First-principles data

PW6B95-D3(BJ)//ωB97X-D3(BJ) gives the gas-phase ligand transfer Sn(N(CH3)2)4 + BH3 -> SnH(N(CH3)2)3 + BH2N(CH3)2 (remark: not checked against measurements) an activation enthalpy at 298 K (from separated reactants, singlet path) of -118.3 kJ/mol.

PW6B95-D3(BJ)//ωB97X-D3(BJ) gives the gas-phase conversion of Nb(OH)Cl4 to Nb(OH)2Cl3 via protonolysis by H2O with release of HCl (remark: the same calculation in ωB97M-V missed its lab check on activation energies) an activation enthalpy at 298 K (from separated reactants, singlet path) of 7.5 kJ/mol.

PBE0-D3(BJ)//ωB97X-D3(BJ) predicts that the protonolysis reaction Co(CH2CHCH2)(CO)3 + (CH3)2NNH2 → Co(CH3N(CH3)NH)(CO)3 + CH3CHCH2 in the gas phase (remark: the same calculation in ωB97M-V missed its lab check on activation energies) has an activation enthalpy at 298 K (from separated reactants, singlet path) of 80.4 kJ/mol.

PBE0-D3(BJ)//ωB97X-D3(BJ) predicts that the gas-phase silylation NbH3Cp2 + SiH4 → NbH2(SiH3)Cp2 + H2 (remark: not checked against measurements; a lower saddle may exist) has an activation enthalpy at 298 K (from separated reactants, singlet path) of 188.0 kJ/mol.

ωB97M-V//ωB97X-D3(BJ) gives the gas-phase protolysis MoHCp(CO)3 + HI → MoHI(CO)3 + CpH (remark: this method missed its lab check on activation energies; the saddle lies below the separated products) an activation enthalpy at 298 K (from separated reactants, singlet path) of 133.6 kJ/mol.

CCSD(T)//ωB97X-D3(BJ) predicts that the gas-phase protolysis SiCl(CH3)3 + CH3C(O)OH → Si(CH3)3(OC(CH3)(O)) + HCl (remark: the same calculation in ωB97M-V missed its lab check on activation energies) has an activation enthalpy at 298 K (from separated reactants, singlet path) of 92.1 kJ/mol.

ωB97M-V//ωB97X-D3(BJ) gives the vapor-phase ligand metathesis of HfH3F with SiH4 giving HfH4 and SiH3F (remark: not checked against measurements; the saddle lies below the separated products) an activation enthalpy at 298 K (from separated reactants, singlet path) of 103.2 kJ/mol.

PW6B95-D3(BJ)//ωB97X-D3(BJ) predicts that Ti(CH3)Cl3 + CH3 → Ti(CH2)Cl3 + CH4 (abstraction, gas phase) (remark: the same calculation in ωB97M-V missed its lab check on activation energies) has an activation enthalpy at 298 K (from separated reactants, doublet path) of 22.7 kJ/mol.

PW6B95-D3(BJ)//ωB97X-D3(BJ) gives the gas-phase ligand exchange W((CH3)3CN)2(N(CH3)2)2 + SiH2Cl2 → W((CH3)3CN)2(N(CH3)2)Cl + SiH2ClN(CH3)2 (remark: not checked against measurements) an activation enthalpy at 298 K (from separated reactants, singlet path) of -7.8 kJ/mol.

r2SCAN-D4//ωB97X-D3(BJ) gives the gas-phase protolysis of dicarbonyl(cyclopentadienyl)rhodium(I) with CH3SH to Rh(CH3S)(CO)2 + CpH (remark: the same calculation in ωB97M-V missed its lab check on activation energies; the saddle lies below the separated products; part of the path wasn't followed, so the barrier may be higher) an activation enthalpy at 298 K (from separated reactants, singlet path) of 42.7 kJ/mol.

CCSD(T)//ωB97X-D3(BJ) predicts that the vapor-phase ligand metathesis of SnH2(CH3)2 with BH3 giving SnH3(CH3) and BH2CH3 (remark: not checked against measurements; its basis overbinds saddles with such heavy atoms, so the barrier is probably too low) has an activation enthalpy at 298 K (from separated reactants, singlet path) of 30.9 kJ/mol.

PBE0-D3(BJ)//ωB97X-D3(BJ) predicts that the gas-phase ligand exchange Ti(N(CH3)2)3Cp + AlCl3 → Ti(N(CH3)2)3Cl + AlCpCl2 (remark: not checked against measurements; a lower saddle may exist; a far lower saddle may exist) has an activation enthalpy at 298 K (from separated reactants, singlet path) of -11.0 kJ/mol.

ωB97M-V//ωB97X-D3(BJ) predicts that the gas-phase silylation Co(tmeda)Cl2 + SiH2Cl2 → Co(SiHCl2)(tmeda)Cl + HCl (tmeda: tetramethylethylenediamine) (remark: not checked against measurements) has an activation enthalpy at 298 K (from separated reactants, quartet path) of 145.1 kJ/mol.

r2SCAN-D4//ωB97X-D3(BJ) gives the vapor-phase ligand metathesis of SiHCl(CH3)2 with AlH3 giving SiH2ClCH3 and AlH2(CH3) (remark: not checked against measurements) an activation enthalpy at 298 K (from separated reactants, singlet path) of 63.8 kJ/mol.

r2SCAN-D4//ωB97X-D3(BJ) predicts that the bimolecular gas-phase abstraction step O + Zn(C2H5)2 → Zn(C2H4)(C2H5) + OH (remark: the same calculation in ωB97M-V missed its lab check on activation energies; the saddle lies below the separated products) has an activation enthalpy at 298 K (from separated reactants, triplet path) of -157.1 kJ/mol.

ωB97M-V//ωB97X-D3(BJ) gives the gas-phase conversion of GeCl3OH to GeCl2(OH)2 via protonolysis by H2O with release of HCl (remark: this method missed its lab check on activation energies) an activation enthalpy at 298 K (from separated reactants, singlet path) of 64.8 kJ/mol.

r2SCAN-D4//ωB97X-D3(BJ) gives the abstraction reaction H + Ir(Me-amd)(CO)2 → H2 + Ir(CH3NC(CH3)NCH2)(CO)2 (gas phase) (Me-amd: N,N'-dimethylacetamidinate) (remark: the same calculation in ωB97M-V missed its lab check on activation energies) an activation enthalpy at 298 K (from separated reactants, doublet path) of -18.8 kJ/mol.

PW6B95-D3(BJ)//ωB97X-D3(BJ) predicts that oxygen atom transfer between RuCl2(CO)2 and N2O to give RuOCl2(CO)2 and N2 in the gas phase (remark: the same calculation in ωB97M-V missed its lab check on activation energies; a far lower saddle may exist) has an activation enthalpy at 298 K (from separated reactants, singlet path) of 97.4 kJ/mol.

PW6B95-D3(BJ)//ωB97X-D3(BJ) predicts that IrH(PF3)3 + Si2H6 → IrH(SiH3)2(PF3)3 (gas phase, oxidative addition) (remark: the same calculation in ωB97M-V missed its lab check on activation energies) has an activation enthalpy at 298 K (from separated reactants, singlet path) of -11.9 kJ/mol.

r2SCAN-D4//ωB97X-D3(BJ) predicts that the vapor-phase protolysis Si(CH3)3(N(CH3)2) + HBr → SiBr(CH3)2(N(CH3)2) + CH4 (remark: the same calculation in ωB97M-V missed its lab check on activation energies) has an activation enthalpy at 298 K (from separated reactants, singlet path) of 92.2 kJ/mol.

r2SCAN-D4//ωB97X-D3(BJ) predicts that the gas-phase conversion of SiHCl3 to SiHCl2OCH2CH3 via protonolysis by CH3CH2OH with release of HCl (remark: the same calculation in ωB97M-V missed its lab check on activation energies; part of the path wasn't followed, so the barrier may be higher) has an activation enthalpy at 298 K (from separated reactants, singlet path) of 34.0 kJ/mol.

r2SCAN-D4//ωB97X-D3(BJ) gives the vapor-phase ligand metathesis of SiF4 with SiCl(CH3)3 giving SiClF3 and SiF(CH3)3 (remark: not checked against measurements) an activation enthalpy at 298 K (from separated reactants, singlet path) of 147.9 kJ/mol.

PW6B95-D3(BJ)//ωB97X-D3(BJ) gives the gas-phase protolysis Ta(NH2)Cl4 + NH3 → Ta(NH2)2Cl3 + HCl (remark: the same calculation in ωB97M-V missed its lab check on activation energies) an activation enthalpy at 298 K (from separated reactants, singlet path) of 48.1 kJ/mol.

PW6B95-D3(BJ)//ωB97X-D3(BJ) gives SnCl4 + GeH3 → SnCl3 + GeH3Cl (abstraction, gas phase) (remark: the same calculation in ωB97M-V missed its lab check on activation energies) an activation enthalpy at 298 K (from separated reactants, doublet path) of -6.5 kJ/mol.

r2SCAN-D4//ωB97X-D3(BJ) predicts that the gas-phase silylation MoF5 + SiH2Cl2 → Mo(SiHCl2)F4 + HF (remark: not checked against measurements) has an activation enthalpy at 298 K (from separated reactants, doublet path) of 126.9 kJ/mol.

PW6B95-D3(BJ)//ωB97X-D3(BJ) gives the gas-phase protolysis SiI2(OCH3)2 + HI → SiI3OCH3 + CH3OH (remark: the same calculation in ωB97M-V missed its lab check on activation energies) an activation enthalpy at 298 K (from separated reactants, singlet path) of 80.7 kJ/mol.

r2SCAN-D4//ωB97X-D3(BJ) gives the reaction of GeCl4 with Si2Cl6 to form GeCl3SiCl3 and SiCl4 in the gas phase (remark: not checked against measurements) an activation enthalpy at 298 K (from separated reactants, singlet path) of 295.5 kJ/mol.

ωB97M-V//ωB97X-D3(BJ) gives AlH(CH3)2 + CF3 → AlH(CH2)(CH3) + CHF3 (abstraction, gas phase) (remark: this method missed its lab check on activation energies) an activation enthalpy at 298 K (from separated reactants, doublet path) of 27.0 kJ/mol.

PW6B95-D3(BJ)//ωB97X-D3(BJ) predicts that the bimolecular gas-phase abstraction step Cl + Sn(CH3)4 → Sn(CH2)(CH3)3 + HCl (remark: the same calculation in ωB97M-V missed its lab check on activation energies; the saddle lies below the separated products) has an activation enthalpy at 298 K (from separated reactants, doublet path) of -25.8 kJ/mol.

r2SCAN-D4//ωB97X-D3(BJ) predicts that the gas-phase protolysis Ti(N(CH3)2)2Cl2 + N2H4 → Ti(N(CH3)2)(NH2NH)Cl2 + HN(CH3)2 (remark: the same calculation in ωB97M-V missed its lab check on activation energies) has an activation enthalpy at 298 K (from separated reactants, singlet path) of 12.0 kJ/mol.

r2SCAN-D4//ωB97X-D3(BJ) gives the reaction of ReCl5 with SiHCl3 to form Re(SiCl3)Cl4 and HCl in the gas phase (remark: not checked against measurements; strong spin-orbit coupling is left out) an activation enthalpy at 298 K (from separated reactants, triplet path) of 108.8 kJ/mol.

PW6B95-D3(BJ)//ωB97X-D3(BJ) predicts that the gas-phase protolysis MoHCl3 + H2 → MoH2Cl2 + HCl (remark: the same calculation in ωB97M-V missed its lab check on activation energies; the saddle lies below the separated products) has an activation enthalpy at 298 K (from separated reactants, triplet path) of 129.2 kJ/mol.